Simulation summary

Calculations on the initial uptake of MoO2Cl2 after the inhibitor acetylacetone (enol) (100 Pa; a full layer wherever it stays) on bare Mo(110) surface relative to amorphous HfO₂ with 6.7 OH nm⁻² (under 10 Pa of precursor) with transition-state theory on r2SCAN+rVV10 (no better than guessing on published processes) (remark: this method missed its lab check on sticking probabilities; first steps on ideal surfaces, not a film's selectivity; one patch of a glass that a learned potential made; this approach missed its lab check on selectivity; uptake on HfO2 is rough; uptake on Mo(110) is rough) yield a log10(R_Mo(110)/R_HfO₂) for uptake at 250 °C of 5.5 and a log10(R_Mo(110)/R_HfO₂) for uptake at 400 °C of 4.0.